C1 Hf3 N3 Ti1 (P3m1) | DFT (r2SCAN) | density 11.66 g/cm³ | mean distance to the nearest neighbour 2.227 Å | lattice constant a 3.121 Å | lattice constant c 10.77 Å | mean distance from the Ti site to its 6 nearest neighbours 2.198 Å
ordered Ga2Se0.5S2.5 (Cm) | r2SCAN+D3(BJ) | density 4.187 g/cm³ | mean distance to the nearest neighbour 2.314 Å | lattice constant a 18.70 Å | lattice constant b 3.665 Å | lattice constant c 5.997 Å | β of the conventional cell 90.97 °
WGeSi (C2/c) | DFT (r2SCAN) | density 11.07 g/cm³ | mean distance to the nearest neighbour 2.618 Å | lattice constant a 4.661 Å | lattice constant b 8.119 Å | lattice constant c 5.072 Å | β of the conventional cell 117.2 °
CaMg7O8 (P3m1) | DFT-PBEsol | density 2.824 g/cm³ | mean distance to the nearest neighbour 1.989 Å | mean distance from the Mg site to its 4 nearest neighbours 1.993 Å
H2 N1 Na1 (Cm) | hybrid DFT (HSE06) | density 1.641 g/cm³ | mean distance to the nearest neighbour 1.361 Å | lattice constant a 6.132 Å | lattice constant b 4.058 Å | lattice constant c 3.340 Å | β of the conventional cell 108.2 °; vs experimental value: H2 N1 Na1 (orthorhombic, Fddd): density = 1.39 g/cm³
Ge3 La2 N2 Ru4 Si1 (Amm2) | DFT (r2SCAN) | density 7.757 g/cm³ | mean distance to the nearest neighbour 2.174 Å | lattice constant a 5.827 Å | lattice constant b 5.818 Å | lattice constant c 12.07 Å | mean distance from Si to its nearest neighbour 1.740 Å
B2 MnRh | DFT (r2SCAN) (remark: not the ground state) | density 9.333 g/cm³ | mean distance to the nearest neighbour 2.632 Å | lattice constant a 3.040 Å | mean distance from the Rh site to its 12 nearest neighbours 2.768 Å; vs experimental value: a = 3.051 Å (CsCl type (B2), X-ray diffraction)
La2AlPtGe2 (Pc) | DFT (r2SCAN) | density 7.610 g/cm³ | mean distance to the nearest neighbour 2.730 Å | lattice constant a 6.136 Å | lattice constant b 6.128 Å | lattice constant c 8.072 Å | β of the conventional cell 111.9 °
Mg2SnSiP4 (I-4) | DFT (r2SCAN) | density 2.895 g/cm³ | mean distance to the nearest neighbour 2.361 Å | lattice constant a 5.800 Å | lattice constant c 10.89 Å | mean distance from the Mg site to its 4 nearest neighbours 2.547 Å
TiNbCr4 (F-43m) | DFT (r2SCAN) | density 7.154 g/cm³ | mean distance to the nearest neighbour 2.567 Å | lattice constant a 6.867 Å | mean distance from the Nb site to its 16 nearest neighbours 2.879 Å
Al1 As1 In1 P1 (P222_1) | DFT (r2SCAN) | density 4.257 g/cm³ | mean distance to the nearest neighbour 2.455 Å | lattice constant a 5.778 Å | lattice constant b 5.790 Å | lattice constant c 5.775 Å | mean distance from the As site to its 4 nearest neighbours 2.533 Å
RbScTe2 (P-3m1) | DFT (r2SCAN) | density 4.617 g/cm³ | mean distance to the nearest neighbour 3.144 Å | lattice constant a 4.319 Å | lattice constant c 8.585 Å | mean distance from the Rb site to its 6 nearest neighbours 3.654 Å